Simulation summary

Within PET-OMat-S (machine-learned potential), Al₅InAs₆ [P31m] is found to have a heat of formation of -0.43 eV atom⁻¹.

Within LAK, a 2D slab of ZrSSe [C2/m] (layer count 1) is found to have a calculated band gap of 1.09 eV. As measured, ZrSSe (P-3m1) has a band gap of 1.46 eV (single crystal, n-type, approximate).

a Heusler FeCo₂Ge(110) slab [Fm3̄m] (d_slab = 8.1 Å) was studied in DFT (PBEsol), where its work function φ equals 4.81 eV.

Within DFT-LDA, an ordered In₀.₄Al₀.₆As₀.₈Sb₀.₂(112̄0) slab [R3m] (d_slab = 4.2 Å) is found to have a conduction band minimum below the vacuum level of 3.76 eV.

Within DFT (PBEsol), a monoclinic zirconia(001) slab (d_slab = 5.2 Å) is found to have an ionization energy of 7.13 eV.

a platinum digermanide(100) slab [Pnnm] (d_slab = 11.5 Å) was studied in DFT (PBE), where its work function φ equals 4.73 eV.

Within DFT (PBE), the (100) surface of WTaSi4 [Cmmm] (9.2 Å film) is found to have an average nearest-neighbor distance of 2.592 Å, a slab thickness between the outermost nuclei of 7.091 Å and a smallest interatomic separation of 2.508 Å.

a MnFePtCo(110) slab [P4mm] (d_slab = 8.0 Å) was studied in DFT (PBEsol), where its net magnetization equals 2.14 μ_B/atom.

Within DFT (r2SCAN), neutral Va_Li in Li₂MgMn₃O₈ [R3̄m] (28-atom simulation cell) is found to have a net spin magnetization integrated over the cell of 17 μB and a maximum local spin moment of 2.896 μB.

niobium diselenide [P6₃/mmc] was studied in PET-OMAD-S (machine-learned potential) (remark: doubtful: it includes the strain energy of another functional's geometry), where its heat of formation equals -0.88 eV atom⁻¹.

ordered In₀.₄Ga₀.₆P₀.₂As₀.₈ [I4̄m2] was studied in TPSS, where its calculated smallest direct gap equals 0.355 eV.

Within DFT (PBE), a (111) film of AuAg3 (about 10 Å thick, with In for the outermost Ag) is found to have an average nearest-neighbor distance of 2.928 Å, a thickness d from the bottommost to the topmost atom of 7.579 Å and a nearest-neighbour separation between a substitutional atom and the host film of 2.932 Å.